We ran optB88-vdW//r2SCAN+rVV10 on the reaction Hf(NMe2)4 → C8H23HfN4* + H* (by C-H scission; Hf(NMe2)4 = tetrakis(dimethylamido)hafnium) at a full inhibitor layer of methanethiol (bound by MeSH → CH3S* + ½ H2; 6.1 per nm²) on bare copper(111) (supercell area of 1.48 nm²) (remark: not checked against measurements; other bonds change too; the inhibitors move aside, over an unknown barrier) and found that its energy of the adsorbed products relative to the separated reactants is 0.10 eV.
We ran r2SCAN+rVV10//rev-vdW-DF2 on SiClCH₃(a) → SiCH₃(a) + Cl(a) on the Mo(110) facet (remark: not checked against measurements) and found that its ΔE of reaction with adsorbates at infinite separation is -1.77 eV.
When the reaction Mo((CH3)3CNH)((CH3)3CN)(NH2)* → Mo((CH3)3CNH)((CH3)3CN)(NH)* + H* on Mo/N-terminated β-Mo2N(001) is calculated with rev-vdW-DF2 (remark: this method puts whole depositions too far uphill; the program warned about an electronic state), the ΔE of reaction with adsorbates at infinite separation is -0.07 eV.
We ran ωB97M-V//r2SCAN+rVV10 on the reaction triazole → C2H2N3* + H* (by N-H scission, opening one of the surface's Si-O bonds; triazole = 1,2,4-triazole) on SiOCH, modeled as methylated amorphous SiO₂ with 2.8 Si-CH₃ and 1.4 OH per nm² (supercell area of 1.45 nm²) (remark: not checked against measurements; one patch of a glass that a learned potential made; the slab may have a lower form) and found that its energy of the adsorbed products relative to the separated reactants is 0.48 eV.
We ran optB88-vdW//r2SCAN+rVV10 on the reaction Hf(NMe2)4 → Hf(NMe2)3* + NMe2* (Hf(NMe2)4 = tetrakis(dimethylamido)hafnium) at a full inhibitor layer of aniline (bound by aniline + OH* → C6H6N* + H2O; 2.7 per nm²) on OH-terminated a-MoO₃ (4.1 OH/nm²) as a model for molybdenum native oxide (supercell area of 1.46 nm²) (remark: not checked against measurements; one patch of a glass that a learned potential made) and found that its energy of the adsorbed products relative to the separated reactants is -1.94 eV.
We ran r2SCAN+rVV10//rev-vdW-DF2 on the reaction chd* → cyclo[CH2CHCHCHCHCH]* + H* on Si-terminated Mo3Si(110) (chd: 1,3-cyclohexadiene) (remark: not checked against measurements) and found that its ΔE of reaction with adsorbates at infinite separation is 0.11 eV.
We ran rev-vdW-DF2 on CHNH(a) → CNH(a) + H(a) on the Ru(101̄1) facet (remark: not checked against measurements) and found that its ΔE of reaction with adsorbates at infinite separation is -0.08 eV.
When the reaction CH2CH* → C2H2* + H* on Si-terminated tetragonal WSi2(112) is calculated with r2SCAN+rVV10//rev-vdW-DF2 (remark: not checked against measurements), the ΔE of reaction with adsorbates at infinite separation is -0.13 eV.
We ran optB88-vdW//rev-vdW-DF2 on the reaction SiCl3CH3* → SiCl2CH3* + Cl* on Si-terminated NbSi2(10-12) (remark: not checked against measurements) and found that its ΔE of reaction with adsorbates at infinite separation is -0.85 eV.
When CHCHCHCC(a) → CHCHCH(a) + C2(a) at the Al-terminated RuAl(100) surface is calculated with rev-vdW-DF2 (remark: not checked against measurements), the ΔE of reaction with adsorbates at infinite separation is 0.32 eV.
When the PF(a) → F(a) + P(a) step on a hexagonal MoSi₂(101̄1) slab terminated by Si is calculated with optB88-vdW//rev-vdW-DF2 (remark: not checked against measurements), the ΔE of reaction with adsorbates at infinite separation is -1.36 eV.
We ran ωB97M-V//r2SCAN+rVV10 on the reaction O-H* + HfCpCl3 → O-HfCl3* + CpH (HfCpCl3 = trichloro(cyclopentadienyl)hafnium) on hydroxylated monoclinic ZrO₂(1̄11) with 4.5 bridging OH nm⁻² (supercell area of 1.33 nm²) (remark: not checked against measurements) and found that its energy of the adsorbed products relative to the separated reactants is -2.36 eV, its net reaction energy with reactants and products at infinite separation is -1.80 eV and its energy cost of desorbing the volatile by-product is 0.55 eV.
When the reaction Si-CH3 + H2 → Si-H + CH4 of one molecule with one Si-CH3 bond in methylated silica glass (SiCOH) with equal numbers of methyl groups and Si atoms (simulation cell Si₂₂C₂₂O₃₃H₆₆) (one representative site, d(Si–C) = 1.84 Å, attacked Si bound to 3 O + 1 C, leaving C to 3 H + 1 Si, ∠Si–C–X = 111°, 111°, 111°) is calculated with r2SCAN on r2SCAN+rVV10 geometries (remark: the same calculation in r2SCAN+rVV10 missed its lab check on reaction energies; the glass is a bond-switching model), the ΔE_rxn (vs. free molecule + empty glass, by-product removed to the gas phase, negative = favourable) is -0.20 eV.
When the reaction Ti(N(CH3)2)2(NH)* → Ti(N(CH3)2)2N* + H* on N/Ti-terminated TiN(100) is calculated with r2SCAN+rVV10//rev-vdW-DF2 (remark: this method puts whole depositions too far uphill), the ΔE of reaction with adsorbates at infinite separation is 0.40 eV.
We ran RPBE//rev-vdW-DF2 on H transfer from adsorbed EtCpH to the Ir(211) surface to form adsorbed EtCp (EtCpH: 1-ethylcyclopentadiene) (remark: not checked against measurements) and found that its ΔE of reaction with adsorbates at infinite separation is -0.21 eV.
When the Ni(111) surface reaction AlH₃(N(CH₃)₃) → AlH₃ + N(CH₃)₃ (all species adsorbed) is calculated with rev-vdW-DF2 (remark: this method puts whole depositions too far uphill), the ΔE of reaction with adsorbates at infinite separation is 0.74 eV.
We ran RPBE//rev-vdW-DF2 on SiSiSi(a) → Si₂(a) + Si(a) on the Rh(111) facet (remark: not checked against measurements; an adsorbate's atoms are at most weakly bonded to each other) and found that its ΔE of reaction with adsorbates at infinite separation is -0.06 eV.
We ran ωB97M-V//r2SCAN+rVV10 on the reaction Ru(tmm)(CO)3 → Ru(tmm)(CO)2* + CO (Ru(tmm)(CO)3 = tricarbonyl(trimethylenemethane)ruthenium) on Si(100)-(2×1), with one H on each dimer atom (1.18 nm² cell) (remark: not checked against measurements) and found that its energy of the adsorbed products relative to the separated reactants is 0.03 eV, its net reaction energy with reactants and products at infinite separation is 0.26 eV and its energy cost of desorbing the volatile by-product is 0.23 eV.
We ran r2SCAN+rVV10//rev-vdW-DF2 on the surface reaction I2* → 2 I* over the Si-terminated (111) plane of NiSi₂ (remark: not checked against measurements) and found that its ΔE of reaction with adsorbates at infinite separation is -2.14 eV.
When the reaction Al(CH3)2Cl* → Al(CH3)2* + Cl* on Al-terminated θ-CuAl2(001) precovered with 21.9 Cu per nm² (1.46 nm² cell) is calculated with r2SCAN+rVV10//rev-vdW-DF2 (remark: this method puts whole depositions too far uphill; the surface itself rearranges; the layer rearranges into a lower form than its reference; an adsorbed state may be short-lived; it may split as it lands; the layer has a lower arrangement that the search missed; the layer is metastable), the ΔE of reaction with adsorbates at infinite separation is -0.05 eV.
We ran optB88-vdW//r2SCAN+rVV10 on the reaction MoF6 → MoF5* + F* (with one of the surface's O pulled off it and onto the Mo in the product's settled form) on amorphous HfO₂ with 6.7 OH/nm² (supercell area of 1.19 nm²) (remark: not checked against measurements; one patch of a glass that a learned potential made; other bonds change too) and found that its annealed-surface reaction energy, separated reactants to adsorbed products is -2.93 eV.
When the reaction BuSH → SBu* + H* (by S-H scission, opening one of the surface's Si-N bonds; BuSH = butanethiol) on non-crystalline Si₃N₄ with 4.3 surface NH₂ and 4.3 surface NH per square nanometer (supercell area of 1.16 nm²) is calculated with HSE06-D3(BJ)//r2SCAN+rVV10 (remark: not checked against measurements; its edge-sharing tetrahedra may be unusually reactive; one patch of a glass that a learned potential made; the slab has a lower form), the energy of the adsorbed products relative to the separated reactants is -0.81 eV.
We ran r2SCAN+rVV10//rev-vdW-DF2 on the reaction CoI2* → CoI* + I* on Co(0001) (remark: this method puts whole depositions too far uphill) and found that its ΔE of reaction with adsorbates at infinite separation is 0.02 eV.
When the reaction Ir(CH3NC(CH2)NCH3)(CO)2* → Ir(CO)2* + CH3NC(CH2)NCH3* on Si-terminated IrSi(011) (axes b < a < c) is calculated with RPBE//rev-vdW-DF2 (remark: this method puts whole depositions too far uphill), the ΔE of reaction with adsorbates at infinite separation is -0.49 eV.